Calculated properties

crystal	symmetry	system	functional	remark	result	experimental value
MoGaB	Cmcm	-	r²SCAN	-	CIE 1976 lightness 74; a* -1; b* -7; C*_ab 7	-
CaScSb	P4/nmm, no. 129	-	r²SCAN+rVV10	-	maximum integrated spin magnetization within an atomic sphere 0.42 μ_B	-
CsPd2F5	Imma	-	r²SCAN	-	shear modulus μ 12.9 GPa; Young's modulus (Y) 35.0 GPa; Poisson's ratio (μ) 0.35; ρ_calc 5.32 g/cm³; bulk modulus of elasticity 36.7 GPa; universal anisotropy index A^U 2.5	-
Ca2LaSe3	Immm	-	r²SCAN+rVV10	-	imaginary part of the interband dielectric function at 3 eV 0.46; imaginary part of the interband dielectric function at 5 eV 7.1	-
Rb2WBr2F4	I4/mmm	-	HSE	-	largest sphere-integrated W moment magnitude 0.87 μ_B	-
YMgIn	P-62m, no. 189	-	r²SCAN	-	yttrium electric field gradient (V_zz) -5.75 ×10²¹ V/m²; (V_xx − V_yy)/V_zz at the Y site 0.98; magnesium electric field gradient (V_zz) 0.23 ×10²¹ V/m²; (V_xx − V_yy)/V_zz at the Mg site 0.44; magnitude of e²qQ/h at the Mg site 1.10 MHz; Mg NQR frequency ν_NQR (highest line) 0.319 MHz	-
Zn7O2(AsO6)(AsO4)	Imma, no. 74	-	r²SCAN	-	a-axis hole effective mass 0.55 m₀	-
Ti4CuZnC2	P-6m2	-	r²SCAN	-	plasma energy ħω_p 3.39 eV; square root of the mean-square Fermi velocity 3.21 ×10⁵ m/s; bulk resistivity × electron mean free path 15.6 ×10⁻¹⁶ Ω m²; smallest principal plasma frequency 1.63 eV; maximum plasma frequency 3.98 eV; ρλ product along the best axis 11.4 ×10⁻¹⁶ Ω m²	-
CoPd2Ag	P4/mmm, no. 123	-	r²SCAN	-	closest Co–Pd contact distance 2.59 Å; distance between nearest silver atoms 2.80 Å	-
Ba2MgV2Si4O14	P1	-	HSE	-	theoretical minimum direct band gap 2.55 eV	-
C20H18Fe3N4O18	P-1	-	r²SCAN+rVV10	-	theoretical minimum direct band gap 0.49 eV	-
SrCaAgAu	F-43m	-	r²SCAN	-	imaginary part of the interband dielectric function at 0.5 eV 26; imaginary part of the interband dielectric function at 0.75 eV 6.4; imaginary part of the interband dielectric function at 1 eV 3.4; imaginary part of the interband dielectric function at 1.25 eV 3.2; imaginary part of the interband dielectric function at 1.5 eV 3.6; imaginary part of the interband dielectric function at 2 eV 6.8	-
Ti4InGa5	P4/m	-	r²SCAN	-	titanium electric field gradient (V_zz) 2.62 ×10²¹ V/m²; (V_xx − V_yy)/V_zz at the Ti site 0.74; magnitude of e²qQ/h at the Ti site 15.7 MHz; Ti NQR frequency ν_NQR (highest line) 3.16 MHz; indium electric field gradient (V_zz) -11.3 ×10²¹ V/m²; (V_xx − V_yy)/V_zz at the In site 0.00	-
BaPt4Sn4	P42/n, no. 86	Sn-119 Mossbauer data	r²SCAN	-	δ(Sn) relative to CaSnO3 or SnO2 1.76 mm/s; tin quadrupole splitting Δ -0.67 mm/s; tin electric field gradient (V_zz) 7.13 ×10²¹ V/m²; (V_xx − V_yy)/V_zz at the Sn site 0.94	-
K3Ca(PO4)2	C2/m, no. 12	-	r²SCAN shifted to the HSE06 gap	-	n(0) 1.91; high-frequency dielectric constant ε_∞ 3.64; birefringence Δn at long wavelengths 0.794; Δn at 589 nm 1.045; E_onset (direct absorption, α = 1/μm) 1.61 eV; theoretical E_onset − E_g 0.03 eV	-
Na2SrEuF8	I-4m2, no. 119	-	r²SCAN	-	volume 14.1 A^3/atom	-
NbVAs	Pnma, no. 62	-	r²SCAN	-	magnitude of e²qQ/h at the V site 3.15 MHz; V NQR frequency ν_NQR (highest line) 0.642 MHz; arsenic electric field gradient (V_zz) 4.35 ×10²¹ V/m²; (V_xx − V_yy)/V_zz at the As site 0.40; magnitude of e²qQ/h at the As site 32.7 MHz; As NQR frequency ν_NQR (highest line) 16.8 MHz	-
Ba4Cu	Cmce	-	r²SCAN+rVV10	-	bulk modulus B 11 GPa	-
La2O2Te	P63/mmc	-	r²SCAN	-	elastic constant C11 132 GPa; elastic constant C12 58.5 GPa; elastic constant C13 58.3 GPa; elastic constant C33 167 GPa; elastic constant C44 54.1 GPa	-
K2SbO2(PO4)	Pnma, no. 62	-	r²SCAN	-	conduction-band effective mass along b 0.38 m₀; electron effective mass along a 1.0 m₀; m_e*[001] 1.3 m₀	-
SrLa8Ir4	C2/m	-	r²SCAN	metallic, and in good metals electrons carry most of the heat	Pugh's ratio B/G 2.72; longitudinal speed of sound 2.69 km s⁻¹; transverse elastic wave velocity v_t 1.34 km s⁻¹; average speed of sound 1.50 km s⁻¹; Θ_D 135 K; lower limit of lattice thermal conductivity 0.27 W/mK	-
Li3TiF6	C2/c	-	r²SCAN+U	-	first-order pressure coefficient of the electronic gap -4.7 meV/GPa; theoretical volume deformation potential of the band gap a_V 0.25 eV; theoretical direct band gap deformation potential ∂E_g,dir/∂ln V 0.22 eV; volume dependence of the magnetic moment, ∂ln m/∂ln V 0.02; bulk modulus of elasticity 52.4 GPa	-
NaGeWO5	C2/c, no. 15	-	r²SCAN+U	-	W-projected spin moment magnitude from a calculation with spin-orbit coupling 0.44 μ_B	-
CaIr6Al12	R-3m, no. 166	-	r²SCAN	-	reflectivity at 450 nm 41 %; reflectivity at 550 nm 42 %; reflectivity at 633 nm 37 %; reflectivity at 650 nm 36 %	-
C22H14O	P-1, no. 2	-	r²SCAN+rVV10	-	electron effective mass for density of states calculations 6.1 m₀; effective conduction band density of states (300 K) 3.8e+20 cm⁻³; energy separation between the two lowest conduction bands 0.01 eV; m_h* 9.3 m₀; m_dh* 9.4 m₀; effective density of states in the valence band at room temperature 7.3e+20 cm⁻³	-
Fe2VS4	Cm	-	r²SCAN	-	Pugh's ratio B/G 1.77; longitudinal speed of sound 5.59 km s⁻¹; transverse elastic wave velocity v_t 3.17 km s⁻¹; average speed of sound 3.53 km s⁻¹; Θ_D 412 K; lower limit of lattice thermal conductivity 1.0 W/mK	-
Mn2RhPt	P4/mmm, no. 123	-	r²SCAN	-	real part of the dielectric function at 633 nm 15; absorptive part ε_2 of the complex permittivity for 633 nm light 42	-
IrSbSe	Pca21, no. 29	-	r²SCAN	-	shear modulus μ 90.3 GPa; Young's modulus (Y) 224 GPa; Poisson's ratio (μ) 0.24; ρ_calc 10.8 g/cm³; bulk modulus of elasticity 142 GPa; universal anisotropy index A^U 0.18	IrSbSe (pyrite type, P213): density = 11.04 g/cm³ (298 K, ordered, X-ray density)
Ba2Ag3Al	Fmmm, no. 69	-	r²SCAN	-	mean Bader charge on barium atoms 1.25 e; mean Bader charge on silver atoms -0.91 e; mean Bader charge on aluminum atoms 0.22 e	-
Y5C	R-3m, no. 166	-	r²SCAN	-	volume dependence of the magnetic moment, ∂ln m/∂ln V 0.74; bulk modulus of elasticity 49.3 GPa	-
Rb2AgAuCl6	I4/mmm, no. 139	-	r²SCAN+rVV10	-	rubidium electric field gradient (V_zz) 1.04 ×10²¹ V/m²; (V_xx − V_yy)/V_zz at the Rb site 0.00; magnitude of e²qQ/h at the Rb site 3.36 MHz; Rb NQR frequency ν_NQR (highest line) 1.68 MHz; silver electric field gradient (V_zz) -12.5 ×10²¹ V/m²; (V_xx − V_yy)/V_zz at the Ag site 0.00	-
LaRh2Sn2	P4/nmm, no. 129	Sn-119 Mossbauer data	r²SCAN	-	site-averaged isomer shift δ_IS (CaSnO3 or SnO2 reference) 1.66 mm/s	-